Calculated properties

Crystal, Symmetry, Case, Functional, Remark, Result
pristine Co(0001), -, "C atom (in C2H5; bonded to 3 H and C, and to Co of the surface) of reacted AlEt3 (split into C4H10Al (on Co) and C2H5 (on Co)), coverage 1.19 per nm²", RPBE ΔSCF on r²SCAN+rVV10 geometries, "its lab check passed, but had no case like this; other products may be lower", binding energy Eb of the carbon 1s level with respect to the Fermi energy after calibration to one experimental line 284.75 eV
4H-SiC, -, "O_i, 4H polytype, charge +1, spin 1/2, about Cs symmetry, nucleus: O with 1 C at 1.39 Å and 2 Si at 1.76 Å, part of the defect, 1.39 Å from the atom with the most spin", r²SCAN on HSE06 geometries, -, quadrupolar coupling constant χ of oxygen-17 9.87 MHz; integrated spin magnetization in the atom's Voronoi volume 0.054 electrons
bare Ru(0001) surface, -, "reaction Co(C5H5)(CO)* → Co(C5H5)* + CO* (further dissociation; following CoCp(CO)2 → Co(C5H5)(CO)* + CO*; the grafted Co is bonded to three Ru of the surface), 1.01 nm² cell", r²SCAN+rVV10, not checked against measurements; a structure isn't fully relaxed, ΔE‡ 0.40 eV; activation energy of the reverse reaction 0.11 eV
amorphous Si3N4 with 4.3 NH2 and 4.3 NH per 100 Å² of surface, -, "reaction [C3H4F3S]* + MoCl5 → Cl* + [C3H4F3S]MoCl4 at a full inhibitor layer of CF3C2H4SH (bound by CF3C2H4SH + NH2* → C3H4SF3* + NH3; 3.4 per nm²), less one molecule per cell,, 1.16 nm² cell", r²SCAN+rVV10, not checked against measurements; its edge-sharing tetrahedra may be unusually reactive; one patch of a glass that a learned potential made; the reference layer relaxed to a lower form; the slab has a lower form, "TS energy relative to separated reactants 0.11 eV; transition-state energy relative to the adsorbed state 1.20 eV; reaction energy with the products still adsorbed, referenced to the separated reactants -1.17 eV; ΔE, separated reactants → separated products -0.22 eV"
strontium-doped wurtzite Zn0.67Mg0.33O (4.17% of cation sites), -, "stress-free, one quasi-random Zn30Mg16Sr2O48 cell", PBEsol, the same calculation in HSE06 missed its lab check, calculated band gap (counting any defect levels) 1.57 eV
Ni5Ga3Sn2, "Cmcm, No. 63", "r2SCAN structure, axes a < c < b", PBEsol, -, "ρλ along the a axis at constant λ 9.07 ×10⁻¹⁶ Ω m²; ρλ along the b axis at constant λ 15.5 ×10⁻¹⁶ Ω m²; ρλ along the c axis at constant λ 18.2 ×10⁻¹⁶ Ω m²; ρλ (constant λ, from direction-averaged σ) 13.1 ×10⁻¹⁶ Ω m²"
bare W(110), -, "reaction WOCl4 → WCl4* + O*, 1.13 nm² cell", RPBE//r²SCAN+rVV10, not checked against measurements, "reaction energy with the products still adsorbed, referenced to the separated reactants -3.49 eV"
clean Si(100)-p(2×2) surface with asymmetric dimers, -, "C atom (bonded to O and Cr, and to Si of the surface) of intact adsorbed Cr(CO)6, coverage 0.85 per nm²", PBEsol ΔSCF on r²SCAN+rVV10 geometries, "not checked against measurements; less sure, as electrons probably drifted into a level that the hole pulls down", ΔEB(C 1s) referenced to gas-phase Cr(CO)6 (C bonded to O and Cr) -2.84 eV